DFT results

r2SCAN meta-GGA predicts that SnO2 (P42/mnm) with Mo on 2.08% of the Sn sites (5.7×10²⁰ cm⁻³) (periodic array of neutral dopants, at the undoped r2SCAN lattice, no spin-orbit coupling) (remark: not checked against measurements; dopant states pin the Fermi level, so the carrier count is an estimate) has a magnetic moment per dopant of 1.92 μB, a magnetic moment on Mo of 1.61 μB and a magnetic moment on Mo's neighbors of 0.01 μB.
r2SCAN meta-GGA predicts that Nb-doped ZnO (P63mc, 2.78% of Zn sites substituted, 1.2×10²¹ cm⁻³) (periodic array of neutral dopants, at the undoped r2SCAN lattice, site symmetry m, no spin-orbit coupling) (remark: not checked against measurements; another form is close in energy, and other methods may prefer it; dopant states pin the Fermi level, so the carrier count is an estimate) has a magnetic moment per dopant of 1.74 μB, a magnetic moment on Nb of 1.30 μB and a magnetic moment on Nb's neighbors of 0.08 μB.
r2SCAN meta-GGA predicts that SiC (polytype 3C, space group F-43m, dopant Ga, C-site dopant occupancy 3.12%, concentration 1.5×10²¹ cm⁻³) (periodic array of neutral dopants, at the undoped r2SCAN lattice, no spin-orbit coupling) (remark: not checked against measurements) has a magnetic moment per dopant of 1 μB, a magnetic moment on Ga of 0.22 μB and a magnetic moment on Ga's neighbors of 0.16 μB.
LAK on r²SCAN geometries predicts that B-doped 4H-SiC (P6₃mc, 1.0×10²¹ cm⁻³, 2.08% of C sites substituted) (periodic array of neutral dopants, site beside 4 Si (quasi-cubic), at the undoped r2SCAN lattice, site symmetry 3m, no spin-orbit coupling) (remark: not checked against measurements; another form is close in energy, and other methods may prefer it) has a magnetic moment per dopant of 0.26 μB, a magnetic moment on B of 0.04 μB and a magnetic moment on B's neighbors of 0.02 μB.